First-principles data

RbZrVF7 in Cmcm by r²SCAN+U → effective mass of electrons 48.00 m_0
CsCl-type CoSi in No. 221 by DFT (r2SCAN) → Fermi-level DOS projected onto Co 3d orbitals (per eV per Co atom) 0.43, Fermi-level DOS projected onto Si 3p orbitals (per eV per Si atom) 0.069